Formula	Space group	Theory	Remark	net magnetic moment μ [μB per atom]
ZnInAsSe	Pmn21	DFT-r2SCAN	-	0.00
Cd2HfSiO6	P21/c	DFT-r2SCAN	-	0.00
CaPb2S3	Immm	r2SCAN+rVV10	-	0.00
CsIr4Ga2Al2	P4/nmm	r2SCAN+rVV10	-	0.00
Co2Sn3Te3	R-3	r2SCAN+rVV10	-	0.00
TlGaO2	R-3m	DFT-r2SCAN	-	0.00
AgAl4O7	C2/m	DFT-r2SCAN	-	0.00
Ag8Zn15Al8Sn2Te31	P1	HSEsol	-	0.00
LiBiTiO4	P21/c	r2SCAN+rVV10	-	0.00
TlLaTe2	R-3m	r2SCAN+rVV10	-	0.00
LiRh4In3Ga2	Cmmm	DFT-r2SCAN	-	0.00
wolframite-type nickel molybdate	P2/c	r2SCAN+rVV10	-	0.00
Rb4Sc15S21	Cm	r2SCAN+rVV10	-	0.00
Ga2GeO5	P-1	DFT-r2SCAN	-	0.00
keatite silica	-	DFT-r2SCAN	-	0.00
Na2LiAgO2	Ibam	DFT-r2SCAN	-	0.00
CrCoPt6	Fm-3m	DFT-r2SCAN	the magnetic order is undecided	0.78
YHfAu5	P4/nmm	DFT-r2SCAN	-	0.00
CdBe3Te4	I-42m	r2SCAN+rVV10	-	0.00
Cr23RuO72	Pm	r2SCAN+rVV10	the magnetic order is undecided	0.02
CsNaCa2Re2O10	P4/nmm	DFT-r2SCAN	-	0.00
KCuZrTe3	Cmcm	r2SCAN+rVV10	-	0.00
Cs2SnSe3	C2/m	r2SCAN+rVV10	-	0.00
In2Ta3S6	R32	r2SCAN+rVV10	-	0.00